According to DFT (LDA), TaMo7 (P4/mmm) (uniaxial [110] strain of -2.4%, laterally clamped) (remark: doubtful) has a near-Fermi-level density of states (DOS, window half-width ≈ 0.2 eV) of 0.514 states/eV per atom. According to DFT-r2SCAN, SrPd2AsP3 (Imm2) has a near-Fermi-level density of states (DOS, window half-width ≈ 0.2 eV) of 0.163 states/eV per atom. At the DFT-PBEsol level, Na2InAlTe4 (I-4) shows an elastic Debye temperature θD of 117.9 K. At the GLLB-SC level, CsY2TlTe4 (P-6m2) (-1.2% isotropic strain within the (0001) plane) shows a theoretical direct band gap of 3.198 eV. According to r2SCAN+D3(BJ), Cu2VTe3 (P21/m) has a theoretical electronic band gap of 0.00 eV. According to DFT-PBEsol, MgCd2Te3 (P3m1) (remark: without LO-TO splitting) has a highest-frequency Γ mode without LO–TO splitting of 256 cm-1. According to CHGNet 0.3.0 (machine-learned potential), zincblende cadmium selenide has a Hill shear modulus of 13.63 GPa, a Hill-averaged Young's modulus of 37.50 GPa, an elastic stiffness constant C11 of 62.50 GPa, an elastic stiffness constant C12 of 43.96 GPa, an elastic stiffness constant C44 of 17.65 GPa and a polycrystalline Poisson's ratio ν (Hill average) of 0.375. Experiment gives CdSe (F-43m) a Young's modulus of 53 GPa (film, on GaSb (211)B substrate, nanoindentation). Experiment gives CdSe (P63mc) a shear modulus of 15.3 GPa and a Poisson's ratio of 0.37. At the DFT-HSE06 level, InAu2Sb (P21/m) shows a near-Fermi-level density of states (DOS, window half-width ≈ 0.2 eV) of 0.391 states/eV per atom. According to DFT-HSE06, VRuCoAl (P4mm) (lattice parameters set to VRuCoGa values) has a near-Fermi-level density of states (DOS, window half-width ≈ 0.2 eV) of 0.186 states/eV per atom, a spin polarisation of the electronic states near the Fermi level of 74.19 % and a largest atomic spin magnetic moment of 1.464 Bohr magnetons. At the DFT-r2SCAN level, Na3CrI6 (P-31c) shows a mh* (harmonic average over directions) of 0.846 m_e and a largest atomic spin magnetic moment of 3.119 Bohr magnetons. At the DFT-r2SCAN level, ZrO2 (P42/nmc) (+0.75% shear strain between [001] and [110]) shows a theoretical direct band gap of 4.682 eV. Experimentally, ZrO2 (tetragonal, P42/nmc) has a smallest direct gap of 5.87 eV (film, nanostructure, 5 nm layers in Al2O3 nanolaminate, Al2O3 absorption subtracted, optical transmission and reflection). At the DFT-PBEsol level, Sr2Rh2GeSi (P4mm) (-2% biaxial strain in the (001) plane) shows a near-Fermi-level density of states (DOS, window half-width ≈ 0.2 eV) of 0.516 states/eV per atom and a mean in-plane normal stress in the tension-positive convention of -2.688 GPa.